{"compound": "SnSbSe3", "space_group": "R3m", "method": "r²SCAN+rVV10", "optical dielectric constant (real part, 633 nm)": 20, "imaginary relative permittivity (2nk) at 633 nm": 21}
{"compound": "Al7C3N3", "space_group": "P63mc", "method": "DFT-r2SCAN", "density of states at the Fermi level [per eV per atom]": 0.097}